Calculated properties

Q: What does PBEsol give for HfZrCN(11-20) surface [P3m1] (d<sub>slab</sub> = 6.4 Å)?
A: The vacuum work function is 3.49 eV.